Compound  Case  Method  Remark  Result
N<sub>2</sub>O* → N<sub>2</sub>* + O* on Ru(0001) already carrying 2.9 × 10¹⁴ PF<sub>3</sub>/cm²  cell cross-section 1.02 nm^2  optB88-vdW//rev-vdW-DF2  the same calculation in rev-vdW-DF2 missed its lab check on clean surfaces' barriers  forward barrier E<sub>a</sub>,fwd, referenced to the adsorbed reactant 0.11 eV; reverse E<sub>a</sub> relative to isolated adsorbed products 3.10 eV; apparent activation energy relative to the gas-phase reactant -1.06 eV; transition-state energy relative to that on the clean surface, both referenced to the gas phase 0.11 eV
the reaction Hf(MeCp)(NH2)* → Hf(NH2)* + (MeCp)* on Hf/N-terminated HfN(100)  -  r²SCAN+rVV10//rev-vdW-DF2  the same calculation in rev-vdW-DF2 missed its lab check  forward barrier E<sub>a</sub>,fwd, referenced to the adsorbed reactant 1.91 eV
acac loss from adsorbed Rh(acac)(CO)<sub>2</sub>, giving Rh(CO)<sub>2</sub>* and acac*, over Rh(111) at a precoverage of 3.8 CO per nm²  1.57 nm² cell, acac: acetylacetonate  rev-vdW-DF2  this method missed its lab check on clean surfaces' barriers  forward barrier E<sub>a</sub>,fwd, referenced to the adsorbed reactant 1.03 eV; apparent activation energy relative to the gas-phase reactant -2.48 eV; transition-state energy relative to that on the clean surface, both referenced to the gas phase -0.16 eV
SiHCl<sub>3</sub>* → SiHCl<sub>2</sub>* + Cl* on Si-terminated tetragonal MoSi<sub>2</sub>(112) with 16.9 preadsorbed Si atoms/nm²  cell cross-section 1.24 nm^2  rev-vdW-DF2  this method missed its lab check on clean surfaces' barriers; the surface itself rearranges; the layer rearranges into a lower form than its reference; the layer has a lower arrangement that the search missed; counts from the reactant's rearranged layer; the top may be too high, as its layer is in a higher form than the reactant's  forward barrier E<sub>a</sub>,fwd, referenced to the adsorbed reactant 0.58 eV
the reaction MoCp2Cl2* → MoCpCl2* + (Cp)* on Mo(110) precovered with 3.4 C2H5 per nm²  1.75 nm² cell  r²SCAN+rVV10//rev-vdW-DF2  the same calculation in rev-vdW-DF2 missed its lab check on clean surfaces' barriers; an adsorbed state may be short-lived; it may split as it lands; only an estimate, as no saddle converged  forward barrier E<sub>a</sub>,fwd, referenced to the adsorbed reactant 0.69 eV
reaction Al(C2H5)2(hfac)* → Al(C2H5)2* + hfac* on Al/Cu-terminated η2-CuAl(001) (axes b < c < a)  hfac: hexafluoroacetylacetonate  r²SCAN+rVV10//rev-vdW-DF2  the same calculation in rev-vdW-DF2 missed its lab check; a lower path, on which other bonds change too, may exist; only an estimate, as no saddle converged  forward barrier E<sub>a</sub>,fwd, referenced to the adsorbed reactant 1.78 eV; apparent activation energy relative to the gas-phase reactant -1.34 eV
the reaction SiICH2CHCH2* → CH2CHCH2* + SiI* on Co/Si-terminated CoSi2(110)  -  r²SCAN+rVV10//rev-vdW-DF2  the same calculation in rev-vdW-DF2 missed its lab check; the surface itself rearranges  forward barrier E<sub>a</sub>,fwd, referenced to the adsorbed reactant 0.90 eV
*CH<sub>3</sub>CCHCCH<sub>3</sub> → *CH<sub>3</sub>CCHCCH<sub>2</sub> + *H on NiAl(100) (Al-terminated)  -  optB88-vdW//rev-vdW-DF2  the same calculation in rev-vdW-DF2 missed its lab check  forward barrier E<sub>a</sub>,fwd, referenced to the adsorbed reactant 1.20 eV
N<sub>2</sub>H<sub>4</sub>* → NH<sub>2</sub>NH* + H* on Ir(211) already carrying 9.1 × 10¹⁴ NH/cm²  cell cross-section 1.09 nm^2  r²SCAN+rVV10//rev-vdW-DF2  the same calculation in rev-vdW-DF2 missed its lab check on clean surfaces' barriers; the layer rearranges into a higher form than its reference, and a lower one may exist  forward barrier E<sub>a</sub>,fwd, referenced to the adsorbed reactant 1.48 eV; reverse E<sub>a</sub> relative to isolated adsorbed products 1.17 eV; transition-state energy relative to that on the clean surface, both referenced to the gas phase 1.62 eV
the reaction CpH* → (Cp)* + H* on Al/Cu-terminated θ-CuAl2(101)  -  r²SCAN+rVV10//rev-vdW-DF2  the same calculation in rev-vdW-DF2 missed its lab check  forward barrier E<sub>a</sub>,fwd, referenced to the adsorbed reactant 0.66 eV; apparent activation energy relative to the gas-phase reactant -0.27 eV
the reaction AlCl3* → AlCl2* + Cl* on Al-terminated Al3Ta(110) precovered with 8.6 CH3O per nm²  1.4 nm² cell  RPBE//rev-vdW-DF2  the surface itself rearranges; the layer rearranges into a lower form than its reference; it may split as it lands; the saddle has no imaginary mode on a rigid slab; counts from the reactant's rearranged layer; the top may be too high, as its layer is in a higher form than the reactant's; the reactant is unbound in this method, so this means little  forward barrier E<sub>a</sub>,fwd, referenced to the adsorbed reactant 3.36 eV
reaction Ti(CH3)2Cp2* → Ti(CH3)Cp2* + CH3* on Si-terminated C54-TiSi2(111) precovered with 17.6 Ti per nm²  cell cross-section 1.82 nm^2  rev-vdW-DF2  this method missed its lab check on clean surfaces' barriers; the program warned about an electronic state; it may split as it lands; a lower path, on which other bonds change too, may exist; only an estimate, as no saddle converged  forward barrier E<sub>a</sub>,fwd, referenced to the adsorbed reactant 0.47 eV
elementary step Si<sub>3</sub>H<sub>8</sub>(ads) → SiH<sub>3</sub>SiHSiH<sub>3</sub>(ads) + H(ads) on PF<sub>3</sub>-precovered (2.9 nm⁻²) δ-Ni<sub>2</sub>Si(100) with Ni termination, indexed in the b < a < c setting  cell cross-section 1.05 nm^2  optB88-vdW//rev-vdW-DF2  the same calculation in rev-vdW-DF2 missed its lab check on clean surfaces' barriers; the layer rearranges into a higher form than its reference, and a lower one may exist; an adsorbate has partly split; it may split as it lands  forward barrier E<sub>a</sub>,fwd, referenced to the adsorbed reactant 0.13 eV
CH<sub>3</sub>CHCHN(CH<sub>3</sub>)CH<sub>3</sub>* → N(CH<sub>3</sub>)<sub>2</sub>* + CH<sub>3</sub>CHCH* on the Ni/Si-terminated NiSi(010) surface (b < a < c)  -  optB88-vdW//rev-vdW-DF2  the same calculation in rev-vdW-DF2 missed its lab check  forward barrier E<sub>a</sub>,fwd, referenced to the adsorbed reactant 0.72 eV; apparent activation energy relative to the gas-phase reactant -1.25 eV
*CH<sub>3</sub>CH<sub>2</sub>CHC → *CH<sub>3</sub>CHCHC + *H on Ni<sub>2</sub>Al<sub>3</sub>(10-11) (Al-terminated)  -  optB88-vdW//rev-vdW-DF2  the same calculation in rev-vdW-DF2 missed its lab check  forward barrier E<sub>a</sub>,fwd, referenced to the adsorbed reactant 1.03 eV
the reaction Al(N(CH3)2)3* → Al(N(CH3)2)2* + N(CH3)2* on Al-terminated RuAl(100) precovered with 1.9 chd per nm²  1.61 nm² cell, chd: 1,3-cyclohexadiene  RPBE//rev-vdW-DF2  the layer rearranges into a higher form than its reference, and a lower one may exist; the reactant is unbound in this method, so this means little  forward barrier E<sub>a</sub>,fwd, referenced to the adsorbed reactant 0.65 eV
HCN(ads) → CH(ads) + N(ads) on the Pt(111) surface  -  RPBE//rev-vdW-DF2  -  forward barrier E<sub>a</sub>,fwd, referenced to the adsorbed reactant 1.64 eV; apparent activation energy relative to the gas-phase reactant 1.17 eV